{"formula": "NiInSb", "sg": "F-43m", "case": "(331) surface, no spin", "xc": "r2SCAN+rVV10", "E_surf [J m-2]": 0.91}